First-principles data

## ZrGeO4 in Cmmm
GGA-PBEsol results
transverse speed of sound in a polycrystal: 4.094 km/s
elastic Debye temperature: 606.7 K

## cubic In1 N1 in F-43m
SevenNet-l3i5 (machine-learned potential) results
transverse speed of sound in a polycrystal: 2.645 km/s
elastic Debye temperature: 349.4 K
experiment: In1 N1 (wurtzite, P63mc): Debye temperature 660 K (calorimetric, calorimetry)

## In2AlN3 in I-4m2
LDA results
transverse speed of sound in a polycrystal: 3.268 km/s
elastic Debye temperature: 458.5 K

## trigonal C1 Nb1 Ta1 in P3m1
GGA-PBE results
transverse speed of sound in a polycrystal: 3.329 km/s
elastic Debye temperature: 457.4 K

## Ta2VMn in P2/m
vdW-DF-cx results
transverse speed of sound in a polycrystal: 2.491 km/s
elastic Debye temperature: 338.4 K

## hexagonal C5 Mo2 Ta1 W2 in P-6m2
PET-OMat-S (machine-learned potential) results
transverse speed of sound in a polycrystal: 4.233 km/s
elastic Debye temperature: 633.8 K

## cubic LaAlO3 in Pm-3m
PBE+D3 results
transverse speed of sound in a polycrystal: 4.612 km/s
elastic Debye temperature: 683.2 K

## tetragonal Al1 As2 In2 P1 in I-4m2
LDA results
transverse speed of sound in a polycrystal: 2.660 km/s
elastic Debye temperature: 302.6 K

## monoclinic ordered In0.5Ga0.5AlO3 in Cm
GGA-PBEsol results
transverse speed of sound in a polycrystal: 3.741 km/s
elastic Debye temperature: 561.3 K

## Al2PAs in R3m
LDA results
transverse speed of sound in a polycrystal: 3.824 km/s
elastic Debye temperature: 457.8 K

## AgLiS in Cmcm
LDA results
transverse speed of sound in a polycrystal: 1.421 km/s
elastic Debye temperature: 184.2 K

## tetragonal Mg1 Pd1 in P4/mmm
GGA-PBEsol results
transverse speed of sound in a polycrystal: 2.362 km/s
elastic Debye temperature: 316.7 K